Simulation summary

Q: What does r²SCAN on HSE06 geometries give for a defect pair of a Se atom occupying an As lattice site and a missing Ga atom (Se_{As}–V_{Ga}) in zinc-blende GaAs (q = 0, S = 1, approx. Cs point group) (remark: the ground state is unsure)?
A: The total net spin on arsenic atoms is 1.70 electrons, the total net spin on gallium atoms is 0.28 electrons and the total net spin on selenium atoms is 0.02 electrons.